Computed values

Crystal  Symmetry  Functional  Computed VBM–CBM gap [eV]
SrCr₂O₄  Pnma, #62  HSE06  3.88